Computed values

Within DFT-LDA, BaScAgS2Te (space group Cmcm) is found to have a mean electron mass of 0.88 m_e.

RuGe2 (space group C2/m) was studied in r2SCAN meta-GGA, where its computed band gap equals 0.0 eV.